Calculated properties

An In atom (neighbours O at 2.13, 2.15, 2.16, 2.23, 2.30 and 2.35 Å; nearest metal Zn at 3.01 Å; 4.98 Å from the defect) at an O vacancy (charge +1; the missing O was bonded to 2 In and 2 Zn; nearest metals In at 1.7 Å, In at 2.1 Å, Zn at 2.4 Å, Zn at 2.7 Å and Zn at 2.9 Å) in non-crystalline In–Ga–Zn oxide with [In]:[Ga]:[Zn] = 5:1:6 was studied in DFT (r2SCAN) (remark: a learned potential made the glass; it may ionize in a larger cell; this form is never the stable one in HSE06), where its net s spin on the atom (in its PAW sphere) equals 0.002 electrons, its net p spin on the atom (in its PAW sphere) equals 0.001 electrons and its net d spin on the atom (in its PAW sphere) equals 0.001 electrons.

Within HSE06 on r2SCAN geometries, an O atom (neighbours In at 2.03 Å (which has 4 O), In at 2.07 Å (5 O), In at 2.18 Å (6 O); 3.32 Å from the defect) at an O vacancy (charge +1; the missing O was bonded to 2 In and 2 Zn; nearest metals In at 1.9 Å, In at 2.2 Å, Zn at 2.4 Å, Zn at 3.1 Å and Zn at 3.6 Å) in low-density amorphous InGaZnO₄ (5.53 g/cm³) (remark: a learned potential made the glass; this form is never the stable one in HSE06) is found to have a net s spin on the atom (in its PAW sphere) of 0.002 electrons and a net p spin on the atom (in its PAW sphere) of 0.047 electrons.